crystal	symmetry	case	theory	remark	result
the Σ3 (552)/(112)[1-10] asymmetric tilt grain boundary in CsCl-type RuAl	-	-	PBEsol	not checked against measurements	work of separation 4.16 J m⁻²
HfO2 (hafnium oxide)	P2_1/c	monoclinic baddeleyite phase, a < b < c, β = 100°, strained along the (001) normal, all other strain components zero	PBEsol	not checked against measurements	theoretical strength in uniaxial strain, taken at the first true-stress peak 19.3 GPa; engineering tensile strain at peak stress 8.2 %
(Mg, Sn)-codoped w-GaN with Mg on 4.17% and Sn on 4.17% of cation sites	-	cell and ions relaxed to zero stress, one Ga44Mg2Sn2N48 SQS cell, single ferroelectric domain	r²SCAN+rVV10	not checked against measurements	stress-form piezoelectric constant (e33) 0.87 C/m2; stress-form piezoelectric constant (e31) -0.46 C/m2; stress-form piezoelectric constant (e15) -0.33 C/m2; substrate-clamped piezoelectric coefficient (e31,f) -0.68 C/m2
amorphous SiO2 with 4.1 × 10¹⁴ F atoms/cm²	-	etch step (*O)2SiF2 + HF(g) + NH3(g) → (*O)SiF3 + *OH + NH3(g) (HF breaking the Si-O back bond, with NH3 as the proton's relay), fourfold-coordinated Si, initially 1.56/1.58 Å from its F neighbors and 1.60/1.61 Å from its O neighbors, 1.61 Å bond dissociates, 1.45 nm² simulation cell	HSE06-D3(BJ)//r²SCAN+rVV10 with a CCSD(T) cluster correction	r2SCAN+rVV10 missed its lab check on barriers; a barrierless path may exist; a higher saddle may lie on the way; one patch of a glass that a learned potential made; one site of one small amorphous model; the saddle covers only a later part of the step; the surface is metastable, as it has a lower form	E_TS (relative to separated reactants) -0.81 eV
gaseous c-C4H8	-	name: cyclobutane	binary-encounter-Bethe (BEB) theory on Hartree-Fock orbitals with an ωB97M-V threshold	not checked against measurements	total EI cross section (100 eV) 10.2 Å²; total EI cross section (200 eV) 8.09 Å²; total EI cross section (500 eV) 4.72 Å²; total EI cross section (1000 eV) 2.85 Å²
gaseous CdI2⁻	-	doublet, anion of: cadmium diiodide	ωB97X-D3(BJ)	-	harmonic frequency 1 of 3 (lowest to highest) 36 cm-1; harmonic frequency 2 of 3 (lowest to highest) 139 cm-1; harmonic frequency 3 of 3 (lowest to highest) 166 cm-1
AlH3(N(CH3)3) adsorbed on Al/Sc-terminated Al3Sc(111) precovered with 16.4 Al per nm²	-	1.16 nm² cell	r²SCAN+rVV10//rev-vdW-DF2	the same calculation in rev-vdW-DF2 missed its lab check on clean surfaces; the surface itself rearranges	chemisorption or physisorption energy (negative if bound) -1.27 eV
amorphous indium zinc oxide with an atomic In:Zn ratio of 1:2	-	O atom (neighbours Zn at 1.99 Å (which has 4 O), In at 2.14 Å (6 O), In at 2.17 Å (6 O), In at 2.17 Å (5 O)), undefected host, quenched structure no. 1	r²SCAN ΔSCF	not checked against measurements; a learned potential made the glass	core-electron binding energy shift ΔCEBE of O 1s from the O mean in the defect-free film 0.24 eV